With PBEsol, we obtain for Al10Co3Fe7 in P2/m, monoclinic (remark: the magnetic order is undecided) a site magnetic moment (max.) of 0.68 Bohr magnetons, a μ_0M_s of 0.21 T, a Fermi-level spin polarization magnitude of 69 % and an energy by which FM order is favored over the best competing order of 3 meV per magnetic atom.

Calculations on BiLaSiV3 in Amm2, orthorhombic with r²SCAN (remark: the magnetic order is undecided) yield a site magnetic moment (max.) of 1.70 Bohr magnetons, a μ_0M_s of 0.07 T, a Fermi-level spin polarization magnitude of 2 % and an energy by which FM order is favored over the best competing order of -3 meV per magnetic atom.